Computed values

| Formula | Space group | Method | E_form [eV/atom] |
|---|---|---|---|
| Y6CrGe2S14 | P1 | DFT (r2SCAN) | -1.76 |